Calculated properties

SevenNet-l3i5 (machine-learned potential) gives a sheet of InC12 an E_form of -0.04 eV atom⁻¹.
rev-vdW-DF2 gives Li3AgI4 (space group #38) (remark: doubtful: it includes the strain energy of another functional's geometry) an E_form of -1.21 eV atom⁻¹.
LDA predicts that CsAgF4 (space group P4/mmm) has an E_form of -1.89 eV atom⁻¹.
LDA gives C10H10AuN2Se8 (space group #2) (remark: doubtful: it includes the strain energy of another functional's geometry) an E_form of 0.11 eV atom⁻¹.
MACE-MPA-0 (machine-learned potential) gives MnAlSi (space group #62) an E_form of -0.35 eV atom⁻¹.
RPA@r2SCAN predicts that VCr2InB4 (space group #47) has an E_form of -0.39 eV atom⁻¹.
RPA@r2SCAN gives CrB-type ZrSi an E_form of -0.92 eV atom⁻¹. Measurements on ZrSi (phase not stated) find a formation enthalpy of -35.3 kcal/mol (298 K).
PBEsol gives Pb2Sn4Se5Te (space group P3m1) an E_form of -0.45 eV atom⁻¹.